Simulation summary

With rev-vdW-DF2, we obtain for substitutional Sc at the Cu site 3.5 Å below the Al-terminated θ-CuAl$_{2}$(001) surface (Sc relaxes off the site) (remark: this method missed its lab check on pure metals; in this small cell a structure with slid planes lies lower) a formation energy of substitutional Sc on the Cu site (referenced to the elemental solids) of 1.30 eV.
Calculations on TiN(100) with Co in place of one N atom 2.1 Å below the surface with r2SCAN+rVV10 on rescaled rev-vdW-DF2 geometries (remark: the same calculation in rev-vdW-DF2 missed its lab check on pure metals; a lower state may have been missed; a lower magnetic state may have been missed) yield a substitution energy (Co taken from ferromagnetic solid Co, N returned to gaseous NH3 minus 3/2 H2) of 5.17 eV.
With BEEF-vdW on rescaled rev-vdW-DF2 geometries, we obtain for the Pd_Si defect 2.1 Å beneath the Sc-terminated (010) surface of ScSi (axes c < a < b) (remark: the same calculation in rev-vdW-DF2 missed its lab check on pure metals) a formation energy of substitutional Pd on the Si site (referenced to the elemental solids) of 0.44 eV.
Calculations on Zr_Ti in Ti$_{5}$Si$_{3}$(0001) (Si/Ti-terminated, site depth 5.1 Å) with r2SCAN+rVV10 on rescaled rev-vdW-DF2 geometries (remark: the same calculation in rev-vdW-DF2 missed its lab check on pure metals; the slab may have a lower magnetic state) yield a formation energy of substitutional Zr on the Ti site (referenced to the elemental solids) of -0.10 eV.
With rev-vdW-DF2, we obtain for Nb_Ni in NiAl(110) (Al/Ni-terminated, site depth 0.2 Å) (remark: this method missed its lab check on pure metals) a reaction energy for substituting Nb for Ni, consuming solid Nb and forming ferromagnetic solid Ni of 1.77 eV and an energy change on moving the impurity to this site from an equivalent site 4.2 Å below the surface of -0.52 eV.
Calculations on Pd in place of one Si atom 3.0 Å below the Co/Si-terminated CoSi(100) surface with rev-vdW-DF2 (remark: this method missed its lab check on pure metals; the clean slab may be magnetic) yield a formation energy of substitutional Pd on the Si site (referenced to the elemental solids) of 2.07 eV.
With r2SCAN+rVV10 on rescaled rev-vdW-DF2 geometries, we obtain for Nb at one outermost-plane Si site of the Si-terminated C49-TiSi$_{2}$(021) slab (axes a < c < b) (remark: the same calculation in rev-vdW-DF2 missed its lab check on pure metals; the real surface would probably be partly covered by its own adatoms; metastable, as the impurity lies lower away from the site) a formation energy of substitutional Nb on the Si site (referenced to the elemental solids) of 1.42 eV and an energy change on moving the impurity to this site from an equivalent site 5.4 Å below the surface of 0.21 eV.
Calculations on Sc in place of one Co atom 4.1 Å below the Al/Co-terminated CoAl(110) surface with RPBE on rescaled rev-vdW-DF2 geometries (remark: the same calculation in rev-vdW-DF2 missed its lab check on pure metals) yield a reaction energy for substituting Sc for Co, consuming solid Sc and forming ferromagnetic solid Co of 2.06 eV.
Calculations on Nb on W's site in amorphous Ni55W45 (mean over sites) with RPBE on r2SCAN geometries (remark: not checked against measurements; a learned potential made the glass; only 1 site gave a value) yield an E$_{f}$ of the substitutional defect relative to bulk Nb and bulk W of -0.51 eV.
With RPBE on rescaled rev-vdW-DF2 geometries, we obtain for one Sc atom replacing one Si atom 1.9 Å under the Si-terminated (10$\bar{1}$2) face of NbSi$_{2}$ (remark: the same calculation in rev-vdW-DF2 missed its lab check on pure metals) a formation energy of substitutional Sc on the Si site (referenced to the elemental solids) of 1.61 eV and an energy change on moving the impurity to this site from an equivalent site 4.1 Å below the surface of 0.25 eV.
Calculations on substitutional tin on an tantalum site in a-Ta$_{40}$W$_{35}$Si$_{25}$ (mean over sites) with RPBE on r2SCAN geometries (remark: not checked against measurements; a learned potential made the glass; only 2 sites gave a value) yield an E$_{f}$ of the substitutional defect relative to bulk Sn and bulk Ta of 1.92 eV.
Calculations on substitutional platinum on an hafnium site in a-Hf$_{41}$Si$_{11}$N$_{48}$ (mean over sites) with PBEsol on r2SCAN geometries (remark: not checked against measurements; a learned potential made the glass) yield an E$_{f}$ of the substitutional defect relative to bulk Pt and bulk Hf of 2.99 eV.
With rev-vdW-DF2, we obtain for one Ir atom replacing one Al atom 2.8 Å under the Al-terminated (100) face of RuAl (remark: this method missed its lab check on pure metals) a formation energy of substitutional Ir on the Al site (referenced to the elemental solids) of 2.10 eV and an energy change on moving the impurity to this site from an equivalent site 5.8 Å below the surface of -0.08 eV.
Calculations on H in place of one Mo atom 3.0 Å below the Mo(100) surface (H sits at the side of the vacancy, whose formation is included) with RPBE on rescaled rev-vdW-DF2 geometries (remark: the same calculation in rev-vdW-DF2 missed its lab check on pure metals) yield a ΔE$_{sub}$ for H replacing Mo, gas-phase ½ H$_{2}$ and solid Mo references of 2.26 eV and an energy change on moving the impurity to this site from an equivalent site 4.6 Å below the surface of -0.66 eV.
Calculations on substitutional lanthanum on an titanium site in a-Ru$_{50}$Ti$_{50}$ (mean over sites) with r2SCAN (remark: not checked against measurements; a learned potential made the glass; only 1 site gave a value) yield an E$_{f}$ of the substitutional defect relative to bulk La and bulk Ti of 2.29 eV.
Calculations on Rh in place of one Si atom in the top plane of the Si-terminated Mo3Si(110) surface with RPBE on rescaled rev-vdW-DF2 geometries (remark: the same calculation in rev-vdW-DF2 missed its lab check on pure metals) yield a formation energy of substitutional Rh on the Si site (referenced to the elemental solids) of 1.48 eV and an energy change on moving the impurity to this site from an equivalent site 3.2 Å below the surface of 0.29 eV.
With r2SCAN, we obtain for substitutional lithium on an titanium site in a-Ti$_{35}$Al$_{15}$N$_{50}$ (mean over sites) (remark: not checked against measurements; a learned potential made the glass) an E$_{f}$ of the substitutional defect relative to bulk Li and bulk Ti of 0.88 eV.
Calculations on substitutional I at the Si site 0.7 Å below the Si/Ti-terminated TiSi(210) surface (axes b < c < a, I relaxes off the site) with r2SCAN+rVV10 on rescaled rev-vdW-DF2 geometries (remark: the same calculation in rev-vdW-DF2 missed its lab check on pure metals) yield an E$_{sub}$ (I from HI(g) − ½H$_{2}$(g), Si to Si(s)) of 0.14 eV and an energy change on moving the impurity to this site from an equivalent site 5.0 Å below the surface of -3.94 eV.
With BEEF-vdW on rescaled rev-vdW-DF2 geometries, we obtain for Hf in place of one Si atom 5.6 Å below the Si-terminated ZrSi2(021) surface (axes c < a < b, Hf relaxes off the site) (remark: the same calculation in rev-vdW-DF2 missed its lab check on pure metals) a formation energy of substitutional Hf on the Si site (referenced to the elemental solids) of 1.61 eV.
With BEEF-vdW on rescaled rev-vdW-DF2 geometries, we obtain for one Sn atom filling a monovacancy 0.3 Å beneath the Ru(10$\bar{1}$1) surface (remark: the same calculation in rev-vdW-DF2 missed its lab check on pure metals) an E$_{sub}$ (Sn replacing Ru, solid α-Sn and solid Ru references) of -1.41 eV and an energy change on moving the impurity to this site from an equivalent site 4.4 Å below the surface of -2.09 eV.
With RPBE on r2SCAN geometries, we obtain for substitutional silver on an ruthenium site in a-Ru$_{72}$B$_{28}$ (mean over sites) (remark: not checked against measurements; a learned potential made the glass) an E$_{f}$ of the substitutional defect relative to bulk Ag and bulk Ru of 1.45 eV.
Calculations on zirconium replacing one tantalum atom 3.3 Å below the nitrogen-terminated (10$\bar{1}$1) face of ε-phase TaN with r2SCAN+rVV10 on rescaled rev-vdW-DF2 geometries (remark: the same calculation in rev-vdW-DF2 missed its lab check on pure metals) yield a formation energy of substitutional Zr on the Ta site (referenced to the elemental solids) of -0.59 eV.
With RPBE on r2SCAN geometries, we obtain for substitutional zinc on an nickel site in a-Ni$_{50}$Ta$_{50}$ (mean over sites) (remark: not checked against measurements; a learned potential made the glass; only 2 sites gave a value) an E$_{f}$ of the substitutional defect relative to bulk Zn and bulk Ni of 0.63 eV.
With PBEsol on r2SCAN geometries, we obtain for V-for-Nb substitution in amorphous Ni$_{60}$Nb$_{40}$ (mean over sites) (remark: not checked against measurements; a learned potential made the glass; only 2 sites gave a value) an E$_{f}$ of the substitutional defect relative to bulk V and bulk Nb of 0.44 eV.
Calculations on Nb-substituted Ta(110) (one host atom replaced in the top layer) with r2SCAN+rVV10 on rescaled rev-vdW-DF2 geometries (remark: the same calculation in rev-vdW-DF2 missed its lab check on pure metals) yield a formation energy of substitutional Nb on the Ta site (referenced to the elemental solids) of -0.22 eV and an energy change on moving the impurity to this site from an equivalent site 4.6 Å below the surface of -0.22 eV.
With r2SCAN, we obtain for substitutional tungsten on an zirconium site in a-Ni$_{50}$Zr$_{50}$ (mean over sites) (remark: not checked against measurements; a learned potential made the glass; only 2 sites gave a value) an E$_{f}$ of the substitutional defect relative to bulk W and bulk Zr of 1.09 eV.
Calculations on Mg at one Si site 2.7 Å deep in the Si-terminated hexagonal MoSi$_{2}$(10$\bar{1}$1) slab with r2SCAN+rVV10 on rescaled rev-vdW-DF2 geometries (remark: the same calculation in rev-vdW-DF2 missed its lab check on pure metals) yield a formation energy of substitutional Mg on the Si site (referenced to the elemental solids) of 1.21 eV and an energy change on moving the impurity to this site from an equivalent site 4.5 Å below the surface of -0.15 eV.
With RPBE on r2SCAN geometries, we obtain for In on Ti's site in amorphous Ti38B25N37 (mean over sites) (remark: not checked against measurements; a learned potential made the glass) an E$_{f}$ of the substitutional defect relative to bulk In and bulk Ti of 4.33 eV.
With r2SCAN+rVV10 on rescaled rev-vdW-DF2 geometries, we obtain for Ir-substituted Cu(110) (one host atom replaced in the top layer) (remark: the same calculation in rev-vdW-DF2 missed its lab check on pure metals) a formation energy of substitutional Ir on the Cu site (referenced to the elemental solids) of 1.15 eV and an energy change on moving the impurity to this site from an equivalent site 3.7 Å below the surface of 0.97 eV.
Calculations on substitutional tin on an nickel site in a-Ni$_{55}$W$_{45}$ (mean over sites) with r2SCAN (remark: not checked against measurements; a learned potential made the glass) yield an E$_{f}$ of the substitutional defect relative to bulk Sn and bulk Ni of 0.84 eV.
Calculations on K on W's site in amorphous W2C (mean over sites) with r2SCAN (remark: not checked against measurements; a learned potential made the glass) yield an E$_{f}$ of the substitutional defect relative to bulk K and bulk W of 3.69 eV.
Calculations on substitutional sodium on an ruthenium site in a-Ru$_{50}$Ti$_{50}$ (mean over sites) with r2SCAN (remark: not checked against measurements; a learned potential made the glass) yield an E$_{f}$ of the substitutional defect relative to bulk Na and bulk Ru of 2.74 eV.